Simulation summary

We ran vdW-DF2 on 1,2,4-triazole adsorbed on bare θ-TaN(0001), ending in Ta (coverage 1.12 per nm², intact) (remark: the surface is metastable, as it has a lower form) and found that its shortest N-Ta bond length between adsorbate and surface is 2.19 angstrom.

We ran vdW-DF2 on NH2 on an otherwise clean Ta(110) surface (coverage 0.81 per nm², intact) and found that its shortest N-Ta bond length between adsorbate and surface is 2.30 angstrom.